{"formula": "Ti6AlSiC4", "sg": "P-6m2", "case": "(0001) in-plane biaxial strain of +3%, no out-of-plane cell relaxation", "xc": "DFT (PBE)", "remark": "doubtful: the average over energy may be far from the value at the Fermi level itself, and can even change the other way", "D(E) averaged from about 0.4 eV below to about 0.4 eV above EF [states/eV per atom]": 0.330}
{"formula": "MoVSe4", "sg": "Pc", "case": "constrained to the ZrVSe4 lattice", "xc": "SCAN", "D(E) averaged from about 0.4 eV below to about 0.4 eV above EF [states/eV per atom]": 0.421, "spin polarization near the Fermi level [%]": 88.66, "largest single-site spin moment (m_max) [μB]": 1.892}
{"formula": "Nb6CN2", "sg": "P312", "xc": "WC", "D(E) averaged from about 0.4 eV below to about 0.4 eV above EF [states/eV per atom]": 0.368}
{"formula": "HfSi", "sg": "Cmcm", "xc": "WC", "D(E) averaged from about 0.4 eV below to about 0.4 eV above EF [states/eV per atom]": 0.363}
{"formula": "Au2PdInSn4", "sg": "Pmn21", "case": "at 0.5 GPa", "xc": "DFT (r2SCAN)", "D(E) averaged from about 0.4 eV below to about 0.4 eV above EF [states/eV per atom]": 0.379}
{"formula": "Ir5CoAl6", "sg": "Cmmm", "case": "under uniaxial strain of -2% in the [100] direction", "xc": "DFT (PBE)", "D(E) averaged from about 0.4 eV below to about 0.4 eV above EF [states/eV per atom]": 0.259, "spin polarization near the Fermi level [%]": 23.50, "largest single-site spin moment (m_max) [μB]": 0.614, "ΔE vs. the undeformed cell [meV/atom]": 5.155, "uniaxial normal stress (compression negative) [GPa]": -5.989}
{"formula": "Al2B4N3Sb3", "sg": "Amm2", "xc": "DFT (LDA)", "D(E) averaged from about 0.4 eV below to about 0.4 eV above EF [states/eV per atom]": 0.211}
{"formula": "Ti2VMoSi8", "sg": "C222", "case": "[100]–[001] shear strain: +2.25%", "xc": "DFT (PBE)", "D(E) averaged from about 0.4 eV below to about 0.4 eV above EF [states/eV per atom]": 0.381, "ΔE vs. the undeformed cell [meV/atom]": 2.722, "stress in shear [GPa]": 2.818}